First-principles data

hexagonal SrHCl in P6₃/mmc, hexagonal by PET-OMAD-S (machine-learned potential) (remark: without LO-TO splitting) → ω_max(Γ) 1024 cm⁻¹
hexagonal PbCdSSe in P6̄m2, hexagonal by PBEsol+D3(BJ) → volume 30.5 Å³ per atom
RuNbN2 in P4/mmm, at 9 GPa by DFT (PBE) → volume 10.1 Å³ per atom
rhombohedral Na₂TaNbO₆ in R3, rhombohedral by WC (remark: doubtful: it includes the strain energy of another functional's geometry) → formation enthalpy -2.64 eV atom⁻¹